Compound; Case; Theory; Remark; Result
InGaZnO₄ (amorphous, low density, 4.75 g/cm³); In atom (bonded to 5 O at 2.10 to 2.21 Å), pristine, quenched model 4; r2SCAN with semicore states; "such values missed their lab check, which had only other elements; a learned potential made the glass"; ¹¹⁵In NQCC (C_Q) -211 MHz
a-InGaZnO (In:Ga:Zn = 2:1:1); In atom (bonded to 5 O at 2.07 to 2.40 Å), pristine, quenched model 4; LAK on r2SCAN geometries; "such values missed their lab check, which had only other elements; a learned potential made the glass; the sign means little, as η is near 1"; ¹¹⁵In NQCC (C_Q) 338 MHz
amorphous In2O3; In atom (bonded to 6 O at 2.05 to 2.54 Å), defect-free, quenched sample 3; DFT (r2SCAN); "such values missed their lab check, which had only other elements; a learned potential made the glass"; "¹¹⁵In NQCC (C_Q) 299 MHz; η_Q 0.65"
a-InGaZnO (In:Ga:Zn = 3:1:2); In atom (bonded to 5 O at 2.11 to 2.21 Å), pristine, quenched model 5; HSE06 on r2SCAN geometries; "such values missed their lab check, which had only other elements; a learned potential made the glass"; ¹¹⁵In NQCC (C_Q) 160 MHz
amorphous In-Ga-Zn oxide (In:Ga:Zn = 5:1:3); "In atom (bonded to 6 O; 2.68 Å from the defect) at interstitial H (charge +1; as a hydroxyl; nearest metals In at 2.5 Å, In at 2.6 Å, In at 2.7 Å, In at 2.7 Å and In at 3.0 Å)"; DFT (r2SCAN); "such values missed their lab check, which had only other elements; a learned potential made the glass"; "¹¹⁵In NQCC (C_Q) -87 MHz; η_Q 0.65"
a-InGaZnO (In:Ga:Zn = 5:1:6); In atom (bonded to 5 O at 2.04 to 2.27 Å), pristine, quenched model 1; LAK on r2SCAN geometries; "such values missed their lab check, which had only other elements; a learned potential made the glass"; ¹¹⁵In NQCC (C_Q) -114 MHz
a-InGaZnO (In:Ga:Zn = 10:1:1); "In atom (bonded to 5 O; to 4 O without the defect; 3.21 Å from the defect) at an O vacancy holding one H (charge +1; as H on metal; the missing O was bonded to 3 In; nearest metals In at 1.8 Å, In at 2.2 Å, In at 2.3 Å, In at 3.2 Å and In at 3.6 Å)"; LAK on r2SCAN geometries; "such values missed their lab check, which had only other elements; a learned potential made the glass"; ¹¹⁵In NQCC (C_Q) 233 MHz
indium gallium oxide (amorphous, 3 In per 1 Ga); "In atom (bonded to 5 O; 2.45 Å from the defect) at interstitial H (charge +1; as a hydroxyl; nearest metals In at 2.5 Å, In at 2.6 Å, In at 2.8 Å, In at 2.9 Å and In at 2.9 Å)"; DFT (r2SCAN); "such values missed their lab check, which had only other elements; a learned potential made the glass"; "¹¹⁵In NQCC (C_Q) -263 MHz; η_Q 0.79"